compound & case & method & remark & base-10 logarithm of the per-site net rate in s⁻¹ at 150 °C, assuming no competing reactions & base-10 logarithm of the per-site net rate in s⁻¹ at 250 °C, assuming no competing reactions & base-10 logarithm of the per-site net rate in s⁻¹ at 350 °C, assuming no competing reactions & base-10 logarithm of the per-site net rate in s⁻¹ at 450 °C, assuming no competing reactions \\
\hline
a-SiO$_2$ with a surface OH coverage of 4.1 per nm² & reaction C2H6ClOSi* + H* → C2H7ClOSi at a full inhibitor layer of dichlorodimethylsilane (bound by SiMe2Cl2 + H* → SiC2H6Cl* + HCl; 2.8 per nm²), 1.45 nm² supercell & transition-state theory on optB88-vdW//r2SCAN+rVV10 & r2SCAN+rVV10 missed its lab check on layers' densities and losses; one patch of a glass that a learned potential made; the loss may only thin the layer; the slab has a lower form & -10.3 & -4.9 & -1.7 & 0.3 \\